DFT results

1. Ag1 Cu1 Ge1 Te4 Zn1 [I-4], (110) facet: r2SCAN meta-GGA surface energy 0.37 J/m2